Within DFT-PBEsol, the barium ruthenium thallium oxide Ba2RuTlO6 (Fm-3m) (remark: not the ground state) is found to have a bulk modulus of 134 GPa.